First-principles data

ZB gallium monoarsenide, Ti incorporated on the Ga sublattice, charge -1, 2 unpaired electrons, no free-carrier scattering, 1e20 defects/cm³, 300 K, relaxation-time approximation / r2SCAN + T-matrix and Boltzmann transport (remark: this method missed its lab check on dopants that give free carriers; the defect's scattering is probably a little low; leaves out scattering by the defect's spin or reorientation) / ν at 50% cumulative κL 1.7 THz / phonon mean free path (MFP) at which cumulative κ reaches 50% of the total 130 nm
cubic boron nitride [#216], Zr incorporated on the B sublattice, neutral, 1 unpaired electron, 1e20 defects/cm³, 300 K, relaxation-time approximation / PBEsol (partly with r2SCAN force constants) + T-matrix and Boltzmann transport (remark: the same calculation in r2SCAN missed its lab check; leaves out scattering by the defect's spin or reorientation; from a small supercell, whose images affect the defect strongly; the force constants are rough; sensitive to a small gap between the defect's levels) / ν at 50% cumulative κL 12 THz / phonon mean free path (MFP) at which cumulative κ reaches 50% of the total 73 nm
rutile germanium(IV) oxide, interstitial B, charge +3, no free-carrier scattering, 1e20 defects/cm³, 300 K, relaxation-time approximation / HSE06 (partly with r2SCAN force constants) + T-matrix and Boltzmann transport (remark: the same calculation in r2SCAN missed its lab check on dopants that give free carriers; the defect's scattering is probably a little low) / ν at 50% cumulative κL 3.3 THz / phonon mean free path (MFP) at which cumulative κ reaches 50% of the total 74 nm
3C-SiC [F-43m], interstitial Mn, charge +1, no free-carrier scattering, 1e20 defects/cm³, 300 K, relaxation-time approximation / PBEsol (partly with r2SCAN force constants) + T-matrix and Boltzmann transport (remark: the same calculation in r2SCAN missed its lab check on dopants that give free carriers; the defect's scattering is probably a little low; may not be converged in the phonon mesh) / ν at 50% cumulative κL 3.3 THz / phonon mean free path (MFP) at which cumulative κ reaches 50% of the total 690 nm